| Compound | Symmetry | System | Functional | Remark | Highest zone-center phonon frequency [cm⁻¹] |
|---|---|---|---|---|---|
| Cu5Si | P-62m, #189 | uniaxial [11-20] strain of -2% | PET-MAD-S 1.6 (machine-learned potential) | without LO-TO splitting | 292 |
| Zr3S5Se | Cm | on the lattice of Sn3S5Se | r2SCAN+D3(BJ) | without LO-TO splitting | 333 |
| F3RbTa | Pm-3m, #221 | -2.25% biaxial strain parallel to (001) | HSE06 hybrid DFT | without LO-TO splitting | 485 |
| In2GaAlAs3P | Cm | -1% biaxial strain in the (001) plane | r2SCAN meta-GGA | without LO-TO splitting | 360 |